First-principles data

| formula | space group | case | method | remark | result |
|---|---|---|---|---|---|
| perfect crystal of hcp Ru | - | pulled normal to (11-21) at 0 K with the lateral lattice held and no shear, in its smallest cell, which allows no slip | DFT-r2SCAN | - | mean lateral stress (at the highest normal stress, tension positive) 26.3 GPa |
| Mg_6 on clean monoclinic HfO2(-111) | - | lowest form found, unreacted with the surface | rev-vdW-DF2 | the same calculation in r2SCAN+rVV10 missed its lab check; a larger cell may hold a lower, longer shape; rests on an intact structure that is metastable against reacting with the surface; a cluster changed between flat and heaped in this method | binding energy per atom against isolated adatoms (positive if bound) 0.17 eV; energy to detach one atom as an isolated adatom -0.12 eV |
| GaAs(110) clean surface | - | reaction Ga(CH3)3(g) → Ga(CH3)2* + CH3* (dissociative adsorption; Ga(CH3)2 goes to the Sb atom and CH3 to the Ga atom) at two bonded surface atoms (bare Ga and bare Sb), 1.35 nm² cell | transition-state theory on HSE06-D3(BJ)//r2SCAN+rVV10 | r2SCAN+rVV10 missed its lab check on barriers | log10 of the rate of crossing the barrier in s⁻¹ (from the gas at 1 Torr, per free site, 550 °C) 3.8; log10 of the rate of crossing the barrier in s⁻¹ (from the gas at 1 Torr, per free site, 700 °C) 3.2; log10 of the rate constant of crossing the barrier in s⁻¹ (from the adsorbed state, 400 °C) 10.7; log10 of the rate constant of crossing the barrier in s⁻¹ (from the adsorbed state, 550 °C) 11.0; log10 of the rate constant of crossing the barrier in s⁻¹ (from the adsorbed state, 700 °C) 11.3 |
| aqueous Si-N bond scission in Si(NH2)(OH)2-NHSiH3 (a cluster representing silicon nitride) by H3PO4 in the presence of H3O⁺ | - | 3 further explicit waters, etchant at 1 mol/L, its parts already together, associative path | PBE0-D3(BJ)/SMD//B3LYP-D4 | this method missed its lab check | Gibbs energy of the product complex relative to the separated reactants (25 °C) -70.0 kJ/mol |
| gallium phosphide (GaP) | F-43m, cubic | Ga primary knock-on atom (PKA), bonded to 4 P, 144-atom cell at 0 K, kicked along [1 1 0.17], 28° from pointing at a bonded neighbour, on a line that passes 0.5 Å from the Ga atom 3.8 Å ahead, one trajectory after a recoil of 35.7 eV | r2SCAN molecular dynamics | - | potential energy over the perfect crystal's (at 57.6 fs) 17.44 eV; potential energy over the perfect crystal's (at 86.4 fs) 22.83 eV; potential energy over the perfect crystal's (at 130.55 fs) 26.90 eV; potential energy over the perfect crystal's (at 194.48 fs) 25.86 eV; potential energy over the perfect crystal's (at 291.74 fs) 22.76 eV; potential energy over the perfect crystal's (at 434.2 fs) 19.21 eV |
| indium gallium oxide (amorphous, 1 In per 5 Ga) | - | O atom (neighbours Ga at 1.87 Å (which has 4 O), Ga at 1.90 Å (4 O), Ga at 2.03 Å (4 O); 2.38 Å from the defect) at an O vacancy (charge 0; the missing O was bonded to 1 In and 2 Ga; nearest metals Ga at 1.4 Å, In at 1.7 Å, Ga at 2.6 Å, Ga at 3.5 Å and Ga at 3.5 Å), 1 eV broadening, energy scale calibrated to ZnO's measured peak | r2SCAN with a full core hole | such values missed their lab check; a learned potential made the glass; includes a lasting rearrangement of the glass | onset of the O K-edge absorption (where the cross-section reaches 0.25 Mb) 531.68 eV; centroid of the O K-edge absorption (over 528 to 548 eV) 538.45 eV; peak energy of the O K-edge absorption (1st of 4 peaks) 533.7 eV; peak energy of the O K-edge absorption (2nd of 4 peaks) 535.8 eV; peak energy of the O K-edge absorption (3rd of 4 peaks) 537.9 eV; peak energy of the O K-edge absorption (4th of 4 peaks) 544.6 eV |
| the gas-phase ligand exchange SiH3I + BH3 → SiH4 + BH2I | - | - | PW6B95-D3(BJ)//ωB97X-D3(BJ) | not checked against measurements | activation enthalpy at 298 K (from separated reactants, singlet path) 27.2 kJ/mol |
| quartz (silica) | P3_221, trigonal | Zr_Si–C_Si, charge -1, spin 1/2, about C1 symmetry, nucleus: O with 1 C at 1.31 Å and 1 Zr at 2.00 Å, 1.31 Å from the atom with the most spin | r2SCAN on HSE06 geometries | a lower, rearranged state exists | quadrupole coupling eQVzz/h of ¹⁷O -7.65 MHz; net spin on the atom (in its Voronoi cell) 0.089 electrons |